{"compound": "NbMoSn4", "space_group": "I4/mcm", "method": "DFT (r2SCAN)", "Fermi-level DOS including spin-orbit effects [per eV per atom]": 0.20}
{"compound": "monoclinic Ca2 Mn1 O6 Zr1", "space_group": "P21/c, No. 14", "method": "r²SCAN+U", "Weiss temperature θ_W [K]": -37}
{"compound": "monoclinic Cl6 Cr1 Ir1", "space_group": "C2, No. 5", "method": "hybrid DFT (HSE06)", "largest sphere-integrated Cr moment magnitude [μB]": 2.77}
{"compound": "tetragonal Rh2 Sn1 Y5", "space_group": "I4/mcm, No. 140", "method": "DFT (r2SCAN)", "atomic volume [Å³/atom]": 25}
{"compound": "monoclinic Ho3 N1 Te3", "space_group": "P21/c, No. 14", "method": "r²SCAN+rVV10", "remark": "4f levels left out", "calculated minimum direct band gap [eV]": 1.42, "calculated E_gap with SO coupling [eV]": 1.22, "calculated direct gap E_g,dir with spin-orbit coupling included [eV]": 1.24}
{"compound": "monoclinic Li4 Ni1 O6 Ta1", "space_group": "C2, No. 5", "method": "r²SCAN+U", "absolute local spin moment on Ni including SOC [μB]": 0.98}
{"compound": "C10H8Br2CdN2", "space_group": "C2/c", "method": "hybrid DFT (HSE06)", "calculated minimum direct band gap [eV]": 3.60, "calculated E_gap with SO coupling [eV]": 3.50}
{"compound": "Rb3MoO4", "space_group": "Pmn21", "method": "hybrid DFT (HSE06)", "calculated minimum direct band gap [eV]": 1.70}
{"compound": "orthorhombic Bi1 Hf1", "space_group": "Cmcm, No. 63", "method": "DFT (r2SCAN)", "worst-axis resistivity scaling figure of merit ρ_0 × λ [×10⁻¹⁶ Ω m²]": 43.1}
{"compound": "Ag2AsO4", "space_group": "Fddd", "method": "DFT (r2SCAN)", "number of electrons in occupied 4d states per Ag atom": 9.6, "occupied Ag 4d band center relative to the Fermi level [eV]": -2.47, "number of electrons in occupied 4s states per As atom": 0.5, "occupied As 4s band center relative to the Fermi level [eV]": -9.53, "number of electrons in occupied 4p states per As atom": 1.2, "occupied As 4p band center relative to the Fermi level [eV]": -5.81}
{"compound": "double perovskite Sr2GdIrO6", "method": "DFT (r2SCAN)", "Fermi-level DOS including spin-orbit effects [per eV per atom]": 0.23}
{"compound": "tetragonal Fe3 Mn2 Zn1", "space_group": "P4/mmm, No. 123", "method": "DFT (r2SCAN)", "ε_1 at 633 nm": -6.5, "ε_2 at 633 nm": 24}
{"compound": "ZrCrP", "space_group": "P4/nmm", "method": "DFT (r2SCAN)", "magnetic moment [μ_B/atom]": 0.0}
{"compound": "orthorhombic B8 Cr2 Sc1 Y1", "space_group": "Pmc21, No. 26", "method": "DFT (r2SCAN)", "Drude plasma energy ħΩ_p [eV]": 0.74, "root mean square (RMS) electron velocity on the Fermi surface [×10⁵ m/s]": 2.30, "ρ·λ [×10⁻¹⁶ Ω m²]": 216, "lowest Drude plasma frequency [eV]": 0.63, "maximum plasma energy ħω_p [eV]": 0.79, "ρ_0λ along the best axis [×10⁻¹⁶ Ω m²]": 182}
{"compound": "monoclinic Al2 Li3 O6 V1", "space_group": "C2/m, No. 12", "method": "r²SCAN+U", "atomic volume [Å³/atom]": 8}
{"compound": "monoclinic Cu1 F3 O2", "space_group": "P2/m, No. 10", "method": "r²SCAN+rVV10", "intralayer electron effective mass [m0]": 2.3, "DOS effective mass m_d* of the conduction band [m0]": 11, "electron effective density of states (Nc) at room temperature [cm^-3]": 9.4e+20, "E(next same-spin CB) − E(lowest CB) [eV]": 0.01, "hole mass [m0]": 9.8, "in-plane m_h* [m0]": 12}